DFT-HSE06 run on CdMg2ZnS4 (P3m1), P3m1 site ordering, fraction of unlike pairs = 30% finished: computed E_gap = 3.01 eV
DFT-r2SCAN run on MgPd3Cu2 (P-3m1) finished: cell volume per atom = 13.9 Å^3/atom
r2SCAN+D3(BJ) run on C7H3F2N (P21/m), at 2 GPa finished: m_e* = 2.09 m_e
SOGGA11 run on CrVMoN3 (P3m1) (remark: doubtful) finished: mean density of states in a window of roughly ±0.2 eV centred on E_F = 0.640 states/eV per atom, spin polarization P close to the Fermi level = -6.25 %, maximum site-projected spin moment = 2.093 μ_B
DFT-PBEsol run on Sr2TeSeV4O16 (C2/m), at 3 GPa finished: cell volume per atom = 14.1 Å^3/atom
DFT-PBEsol run on Pd2Ge2TeSe (P2_1) finished: mean density of states in a window of roughly ±0.4 eV centred on E_F = 0.287 states/eV per atom
DFT-HSE06 run on Sr4MgZn3Ge4 (Pmm2) finished: mean density of states in a window of roughly ±0.4 eV centred on E_F = 0.157 states/eV per atom
DFT-HSE06 run on ZrSn4S7Se3 (P3m1) (remark: doubtful: it includes the strain energy of another functional's geometry) finished: formation energy from the elements = -0.64 eV per atom
DFT-HSE06 run on ZrNbV2N4 (P4/mmm) finished: computed E_gap = 0.00 eV
LAK run on RuCu2 (P-3m1), lattice parameters set to NiCu2 values finished: mean density of states in a window of roughly ±0.2 eV centred on E_F = 0.712 states/eV per atom, ⟨v_F⟩ = 4.895 10⁵ m/s
DFT-r2SCAN run on Co3BSn (Pm-3m) finished: formation energy from the elements = 0.03 eV per atom
EAM (force field) run on Pd3CoPtNi5 (Pm) finished: bulk modulus B_0 = 167 GPa